DFT results

With r²SCAN, we obtain for RhTc2V (space group Pmm2, orthorhombic) a volume of 13.9 Å³/atom.
Calculations on NaBa2CuO4 (space group I4/mmm) with PBE yield a volume of 16.4 Å³/atom.